First-principles data

Calculations on a Zn atom (bonded to 4 O; 2.86 Å from the defect) at an O vacancy (charge +2; the missing O was bonded to 4 Zn; nearest metals Zn at 2.1 Å, Zn at 2.6 Å, Zn at 2.8 Å, Zn at 2.9 Å and Ga at 3.5 Å) in amorphous In-Ga-Zn-O (In:Ga:Zn = 1:3:6) with LAK on r2SCAN geometries (remark: such values missed their lab check; a learned potential made the glass) yield a zinc-67 quadrupolar coupling C_Q of 36.0 MHz.
Calculations on a Zn atom (bonded to 4 O at 1.93 to 2.02 Å) in indium zinc oxide (amorphous, 1 In per 5 Zn) (defect-free, melt-quenched sample 3) with r2SCAN with semicore states (remark: such values missed their lab check; a learned potential made the glass) yield a zinc-67 quadrupolar coupling C_Q of -15.4 MHz.
With HSE06 on r2SCAN geometries, we obtain for a Zn atom (bonded to 4 O; 2.49 Å from the defect) at an O vacancy (charge +2; the missing O was bonded to 4 Zn; nearest metals Zn at 2.0 Å, Zn at 2.1 Å, Zn at 2.3 Å, Zn at 2.5 Å and Zn at 3.5 Å) in indium zinc oxide (amorphous, 1 In per 2 Zn) (remark: such values missed their lab check; a learned potential made the glass; includes a lasting rearrangement of the glass; the sign means little, as η is near 1) a zinc-67 quadrupolar coupling C_Q of -22.3 MHz.
With LAK on r2SCAN geometries, we obtain for a Zn atom (bonded to 5 O; to 4 O without the defect; 2.73 Å from the defect) at an O vacancy holding two H (charge +2; as one H on metal and a hydroxyl; the missing O was bonded to 1 In and 2 Zn; nearest metals Zn at 1.9 Å, Zn at 2.0 Å, In at 2.2 Å, Zn at 2.7 Å and Zn at 3.1 Å) in amorphous In-Ga-Zn-O (In:Ga:Zn = 5:1:6) (remark: such values missed their lab check; a learned potential made the glass) a zinc-67 quadrupolar coupling C_Q of 15.8 MHz.
With r2SCAN, we obtain for a Zn atom (bonded to 5 O; to 4 O without the defect; 2.64 Å from the defect) at interstitial H (charge -1; as a hydroxyl; nearest metals Ga at 2.5 Å, Zn at 2.6 Å, Zn at 2.6 Å, Zn at 2.9 Å and Ga at 2.9 Å) in amorphous In-Ga-Zn-O (In:Ga:Zn = 1:1:4) (remark: such values missed their lab check; a learned potential made the glass; it may ionize in a larger cell; metals trap two of the electrons, and in HSE06 such forms are almost never as stable as charge +1; the sign means little, as η is near 1) a zinc-67 quadrupolar coupling C_Q of 19.2 MHz and an EFG tensor asymmetry of 0.95.
With LAK on r2SCAN geometries, we obtain for a Zn atom (bonded to 4 O at 1.94 to 2.10 Å) in gallium zinc oxide (amorphous, 1 Ga per 5 Zn) (defect-free, melt-quenched sample 7) (remark: such values missed their lab check; a learned potential made the glass; the sign means little, as η is near 1) a zinc-67 quadrupolar coupling C_Q of 26.1 MHz.
Calculations on a Zn atom (bonded to 4 O; 3.84 Å from the defect) at interstitial H (charge -1; as H on metal; nearest metals Zn at 1.7 Å, Zn at 1.7 Å, Zn at 2.6 Å, Ga at 2.7 Å and Zn at 2.7 Å) in gallium zinc oxide (amorphous, 1 Ga per 2 Zn) with HSE06 on r2SCAN geometries (remark: such values missed their lab check; a learned potential made the glass; usually not the lowest form at this charge) yield a zinc-67 quadrupolar coupling C_Q of 29.7 MHz.
Calculations on a Zn atom (bonded to 4 O at 1.94 to 2.06 Å) in gallium zinc oxide (amorphous, 1 Ga per 1 Zn) (defect-free, melt-quenched sample 5) with LAK on r2SCAN geometries (remark: such values missed their lab check; a learned potential made the glass; the sign means little, as η is near 1) yield a zinc-67 quadrupolar coupling C_Q of -18.6 MHz.
With r2SCAN, we obtain for a Zn atom (bonded to 4 O; 3.68 Å from the defect) at an O vacancy holding one H (charge +1; as H on metal; the missing O was bonded to 4 In; nearest metals In at 2.1 Å, In at 2.2 Å, In at 2.4 Å, In at 2.7 Å and Zn at 3.0 Å) in amorphous In-Ga-Zn-O (In:Ga:Zn = 2:1:3) (remark: such values missed their lab check; a learned potential made the glass) a zinc-67 quadrupolar coupling C_Q of 19.4 MHz and an EFG tensor asymmetry of 0.72.
Calculations on a Zn atom (bonded to 5 O at 1.93 to 2.23 Å) in amorphous In-Ga-Zn-O (In:Ga:Zn = 1:3:2) (defect-free, melt-quenched sample 6) with LAK on r2SCAN geometries (remark: such values missed their lab check; a learned potential made the glass) yield a zinc-67 quadrupolar coupling C_Q of -22.4 MHz.
With HSE06 on r2SCAN geometries, we obtain for a Zn atom (bonded to 4 O; to 5 O without the defect; 3.85 Å from the defect) at an O vacancy holding two H (charge +2; as one H on metal and a hydroxyl; the missing O was bonded to 3 Ga; nearest metals Ga at 1.6 Å, Ga at 2.6 Å, Ga at 3.0 Å, Ga at 3.3 Å and Ga at 3.3 Å) in amorphous Ga-Zn oxide (Ga:Zn = 5:1) (remark: such values missed their lab check; a learned potential made the glass) a zinc-67 quadrupolar coupling C_Q of -11.8 MHz.
Calculations on a Zn atom (bonded to 4 O; 2.44 Å from the defect) at interstitial H (charge +1; as a hydroxyl; nearest metals Zn at 2.4 Å, Zn at 2.5 Å, Ga at 2.6 Å, Zn at 2.7 Å and Ga at 3.0 Å) in gallium zinc oxide (amorphous, 2 Ga per 1 Zn) with LAK on r2SCAN geometries (remark: such values missed their lab check; a learned potential made the glass; includes a lasting rearrangement of the glass) yield a zinc-67 quadrupolar coupling C_Q of 23.5 MHz.
Calculations on a Zn atom (bonded to 5 O at 1.96 to 2.26 Å) in amorphous In-Ga-Zn oxide (In:Ga:Zn = 1:4:1) (defect-free, quenched sample 8) with r2SCAN with semicore states (remark: such values missed their lab check; a learned potential made the glass) yield a zinc-67 quadrupolar coupling C_Q of -29.5 MHz.
With HSE06 on r2SCAN geometries, we obtain for a Zn atom (bonded to 4 O; to 5 O without the defect; 2.50 Å from the defect) at an O vacancy with one H 4.2 Å away (charge -1; as H on metal; the missing O was bonded to 2 In, 1 Ga and 1 Zn; the metals nearest to the vacant site are In at 1.6 Å, In at 2.0 Å, Zn at 2.2 Å, Ga at 3.3 Å and Ga at 3.4 Å) in InGaZnO4 (amorphous) (remark: such values missed their lab check; a learned potential made the glass; metals trap two of the electrons, and in HSE06 such forms are almost never as stable as charge +1) a zinc-67 quadrupolar coupling C_Q of 36.1 MHz.
With LAK on r2SCAN geometries, we obtain for a Zn atom (bonded to 4 O; to 5 O without the defect; 2.29 Å from the defect) at an O vacancy (charge +2; the missing O was bonded to 1 In, 1 Ga and 2 Zn; nearest metals In at 2.2 Å, Zn at 2.3 Å, Ga at 2.5 Å, Zn at 2.6 Å and In at 3.6 Å) in amorphous In-Ga-Zn oxide (In:Ga:Zn = 3:2:1) (remark: such values missed their lab check; a learned potential made the glass; includes a lasting rearrangement of the glass) a zinc-67 quadrupolar coupling C_Q of 18.5 MHz.
With LAK on r2SCAN geometries, we obtain for a Zn atom (with a share of the trapped electrons; neighbours O at 2.00, 2.09 and 2.14 Å; nearest metal Zn at 2.47 Å; 1.85 Å from the defect) at an O vacancy holding one H (charge -1; as H on metal; the missing O was bonded to 1 In and 3 Zn; nearest metals Zn at 1.5 Å, Zn at 1.9 Å, In at 2.2 Å, Zn at 2.7 Å and Zn at 2.9 Å) in indium zinc oxide (amorphous, 1 In per 3 Zn) (remark: such values missed their lab check; a learned potential made the glass; it may ionize in a larger cell; metals trap two of the electrons, and in HSE06 such forms are almost never as stable as charge +1) a zinc-67 quadrupolar coupling C_Q of 43.3 MHz and an EFG tensor asymmetry of 0.21.
Calculations on a Zn atom (bonded to 4 O; 2.87 Å from the defect) at interstitial H (charge -1; as a hydroxyl; nearest metals Zn at 2.4 Å, In at 2.5 Å, Zn at 2.8 Å, Zn at 2.8 Å and Zn at 2.9 Å) in amorphous In-Zn oxide (In:Zn = 2:1) with LAK on r2SCAN geometries (remark: such values missed their lab check; a learned potential made the glass; it may ionize in a larger cell; metals trap two of the electrons, and in HSE06 such forms are almost never as stable as charge +1; includes a lasting rearrangement of the glass) yield a zinc-67 quadrupolar coupling C_Q of 11.7 MHz.